{"compound": "GeSnBr₄", "space_group": "P4/nmm", "method": "LDA", "hole mass (harmonic mean over directions) [m_e]": 0.357}
{"compound": "GeSiN₂O", "space_group": "P2₁", "system": "+1.5% biaxial strain in the (100) plane, other dimensions held", "method": "r²SCAN", "remark": "doubtful", "hole mass (harmonic mean over directions) [m_e]": 4.591}